Computed values

Formula	Space group	System	Method	Remark	Result
Sc5In2N7	C2/m, No. 12	(001)-plane biaxial strain: -2.25%, cell clamped out of plane	r²SCAN	doubtful	hole effective mass (harmonic mean over directions) 0.619 m0
TiSSe	-	two-dimensional crystal, biaxially strained in plane by -1.2%	GGA-PBE	-	density of states N(E) averaged over approximately E_F ± 0.2 eV 0.258 states/eV per atom; strain-induced change in total energy 2.939 meV/atom; mean in-plane 2D stress (positive = tensile) -0.993 N/m
CoCl2	-	two-dimensional crystal	GGA-PBE	-	electron affinity χ 6.00 eV
FeBiSb	P21/c, No. 14	-	GGA-PBE	-	net magnetization 0.38 μ_B/atom